r2SCAN+rVV10 gives a neutral N atom on Si's site in clean Si(001)-(2×1) surface (surface supercell of 2.36 nm²) (remark: includes a rearrangement of the surface) an average N-host bond distance d_avg (surface atomic layer) of 1.82 Å, a mean length of the N atom's bonds to the host (in the third atomic layer (between the dimer rows)) of 1.83 Å, a mean length of the N atom's bonds to the host (in the third atomic layer (under a dimer row)) of 1.95 Å, a mean length of the N atom's bonds to the host (in the fourth atomic layer (between the dimer rows)) of 1.84 Å, a mean length of the N atom's bonds to the host (in the fourth atomic layer (under a dimer row)) of 1.82 Å and a d_avg of the N–host bonds with N in atomic layer 6 of 2.02 Å.